Calculated properties

| crystal | symmetry | system | theory | remark | stable dopant charge state q (the only one) [e] |
|---|---|---|---|---|---|
| zinc-blende InSb | F-43m | palladium interstitial defect (Pd(i)) | HSE06 hybrid DFT | a lower state may be missing; a further charge may be stable; this method missed its lab check | 0.00 |
| ordered Mg0.75Cd0.25Te | P-43m | zinc dopant on a cadmium site (Zn(Cd)), atomically ordered alloy | HSE06 hybrid DFT | - | 0.00 |
| luzonite Ga3AlAs4 | P-43m | Y on Al's site, an ordered alloy | DD-RSH-CAM | - | 0.00 |
| rutile (TiO2) | - | germanium dopant on a titanium site (Ge(Ti)) | HSE06 hybrid DFT | a further charge may be stable | 0.00 |
| cubic perovskite SrTiO3 | - | cerium dopant on a titanium site (Ce(Ti)) | r²SCAN with HSE06 band edges | a further charge may be stable; not checked against measurements | 0.00 |
| GaAlSb2 | P-4m2 | Bi on Sb's site, an ordered alloy | DD-RSH-CAM | - | 0.00 |
| ordered Mg0.125Zn0.875Se | F-43m | calcium dopant on a magnesium site (Ca(Mg)), atomically ordered alloy | HSE06 hybrid DFT | - | 0.00 |
| ordered Ga0.875Al0.125As | F-43m | scandium dopant on a gallium site (Sc(Ga)), ordered alloy, 24g Wyckoff site, 4-fold As coordination, average bond length 2.46 Å | HSE06 hybrid DFT | - | 0.00 |
| AlSb | F-43m | scandium dopant on an aluminum site (Sc(Al)) | DD-RSH-CAM | - | 0.00 |
| galena (PbS) | Fm-3m | magnesium dopant on a lead site (Mg(Pb)) | r²SCAN+rVV10 with HSE06 band edges | this method missed its lab check | 0.00 |
| ordered In0.75Al0.25As | P-43m | bismuth dopant on an arsenic site (Bi(As)), atomically ordered alloy | r²SCAN+rVV10 with HSE06 band edges | - | 0.00 |
| zinc-blende ZnS | - | calcium dopant on a zinc site (Ca(Zn)) | r²SCAN with HSE06 band edges | - | 0.00 |
| trigonal Te | P3121 | interstitial Pd | DD-RSH-CAM | a lower state may be missing; a further charge may be stable; this method missed its lab check | 0.00 |
| wurtzite CdSe | P63mc | Be on Cd's site | HSE06 hybrid DFT | - | 0.00 |
| rhombohedral Bi2Te3 | R-3m | Mo on Bi's site | r²SCAN+rVV10 with HSE06 band edges | a further charge may be stable; this method missed its lab check | 0.00 |